First-principles data

a-InGaZnO<sub>4</sub> (cooled at 3 K/ps) with interstitial H by DD-PBE0 (remark: a learned potential made the glass; leaves out levels buried in the valence band) -> σ of the occupied KS level of H over sites, charge -1 0.18 eV